Calculated properties

When a germanium dangling bond with two Si back-bonds and one Ge back-bond near the SiO2/Si0.25Ge0.75(001) interface, Si0.25Ge0.75 relaxed (0.9 Å into the Si0.25Ge0.75 from interface 1, total charge +1, reaction: Ge-H + H on an anion → bare Ge + H2) is calculated with HISS (remark: one path at one site in one model; the reactants have a lower arrangement; the same calculation in HSE06 missed its lab check), the ΔE of the initial state vs. lone neutral DB, free H2 and one hole at E_VBM(Si0.25Ge0.75) is 0.34 eV.